Simulation summary

At the optB86b-vdW level, Pt<sub>3</sub>TiO<sub>8</sub> in R-3m shows a D<sub>calc</sub> of 8.74 g/cm^3 and a decomposition energy (negative if stable) of 139 meV atom⁻¹.